Calculated properties

Cu₇Ir [P4/mmm], +1.5% uniaxial strain parallel to [110]; GGA-PBEsol; average Poisson strain -0.548 %
GaIn₃TeSe₃ [P3m1], -2% uniaxial strain parallel to [0001]; PBE+D3(BJ); average Poisson strain 0.318 %